Computed values

Within DFT (r2SCAN), delafossite CuAlO2 in R-3m (+1.5% biaxial strain in the (10-10) plane) is found to have a unit cell dimension a of 2.837 angstrom, a lattice constant c of 17.23 angstrom, a density of 5.026 g cm⁻³, an average distance from each atom to its closest neighbor of 1.896 angstrom, a minimum first-shell coordination distance d_min of O of 1.895 angstrom and a d_max from O to its first coordination shell of 1.923 angstrom. In the lab, unstrained CuAlO2 (rhombohedral, R-3m) shows a = 2.864, c = 16.95 Å and a density of 5.104 g/cm³ (X-ray).

Within r2SCAN+rVV10, GeTe in Cmcm is found to have a unit cell dimension a of 3.943 angstrom, a unit-cell edge length b of 14.70 angstrom, a lattice constant c of 4.252 angstrom, a density of 5.395 g cm⁻³ and an average distance from each atom to its closest neighbor of 2.557 angstrom. As measured, GeTe (R3m) has a density of 6.2 g/cm³ (approximate).

BaPb3-type Al3Y was studied in DFT (r2SCAN), where its unit cell dimension a equals 6.205 angstrom, its lattice constant c equals 20.95 angstrom, its density equals 3.633 g cm⁻³ and its average distance from each atom to its closest neighbor equals 2.821 angstrom. Experimentally, it has a = 6.195, c = 21.137 Å (BaPb3 type, X-ray powder diffraction). Experimentally, Al3Y (phase not stated) has a density of 3.613 g/cm³ (X-ray density).

ZnAsP in I212121 was studied in DFT (r2SCAN), where its unit cell dimension a equals 4.295 angstrom, its unit-cell edge length b equals 7.193 angstrom, its lattice constant c equals 7.753 angstrom, its density equals 4.750 g cm⁻³ and its average distance from each atom to its closest neighbor equals 2.357 angstrom.

Within DFT (r2SCAN), ordered Ga0.25Al0.75N in C2/m (ε_biax = -3% in the (001) plane) is found to have a unit cell dimension a of 9.293 angstrom, a unit-cell edge length b of 2.801 angstrom, a lattice constant c of 5.079 angstrom, a density of 5.250 g cm⁻³, an average distance from each atom to its closest neighbor of 1.973 angstrom and a minimum first-shell coordination distance d_min of N of 1.959 angstrom.

Within DFT (r2SCAN), SnHgAg2S4 in I-42m (-1% strain applied along the [001] axis) is found to have a unit cell dimension a of 5.780 angstrom, a lattice constant c of 11.82 angstrom, a density of 5.577 g cm⁻³, an average distance from each atom to its closest neighbor of 2.474 angstrom, a minimum first-shell coordination distance d_min of Ag of 2.541 angstrom and a d_max from Ag to its first coordination shell of 2.541 angstrom. When unstrained SnHgAg2S4 (orthorhombic) is measured, the density is 5.774 g/cm³ (calculated from lattice parameters, X-ray).

Within DFT (r2SCAN), cubic Na2S is found to have a unit cell dimension a of 6.491 angstrom, a density of 1.895 g cm⁻³, an average distance from each atom to its closest neighbor of 2.811 angstrom and an average distance between S and its 8 nearest neighbours of 2.811 angstrom. Experiment gives Na2S (Fm-3m) a = 6.526 Å (antifluorite) and a density of 1.9 g/cm³.

CoLaH6 in R-3m (ε_biax = -1% in the (0001) plane) was studied in DFT (r2SCAN), where its unit cell dimension a equals 4.490 angstrom, its lattice constant c equals 11.43 angstrom, its density equals 5.087 g cm⁻³, its average distance from each atom to its closest neighbor equals 1.636 angstrom, its minimum first-shell coordination distance d_min of H equals 1.514 angstrom and its d_max from H to its first coordination shell equals 1.514 angstrom.

Within DFT (r2SCAN), NiCoZr2 in P2_1/m (at 4 GPa) is found to have a unit cell dimension a of 5.180 angstrom, a unit-cell edge length b of 4.009 angstrom, a lattice constant c of 6.416 angstrom, a density of 7.863 g cm⁻³, an average distance from each atom to its closest neighbor of 2.607 angstrom and a minimum first-shell coordination distance d_min of Zr of 2.595 angstrom.

CaBi in P63/mmc (+0.8% biaxial strain in the (0001) plane) was studied in DFT (r2SCAN), where its unit cell dimension a equals 4.935 angstrom, its lattice constant c equals 6.693 angstrom, its density equals 5.860 g cm⁻³, its average distance from each atom to its closest neighbor equals 3.304 angstrom, its minimum first-shell coordination distance d_min of Ca equals 3.304 angstrom and its d_max from Ca to its first coordination shell equals 3.304 angstrom.

Rh2GaSi2 in C2/m was studied in DFT (r2SCAN), where its unit cell dimension a equals 7.136 angstrom, its unit-cell edge length b equals 4.121 angstrom, its lattice constant c equals 4.948 angstrom, its density equals 7.570 g cm⁻³, its average distance from each atom to its closest neighbor equals 2.396 angstrom and its average distance between Ga and its 6 nearest neighbours equals 2.526 angstrom.

ordered Ba0.5Ca0.5N2 in C2 (ε_biax = -1% in the (001) plane) was studied in DFT (r2SCAN), where its unit cell dimension a equals 6.607 angstrom, its unit-cell edge length b equals 4.131 angstrom, its lattice constant c equals 6.963 angstrom, its density equals 4.203 g cm⁻³, its average distance from each atom to its closest neighbor equals 1.639 angstrom and its minimum first-shell coordination distance d_min of Ca equals 2.328 angstrom.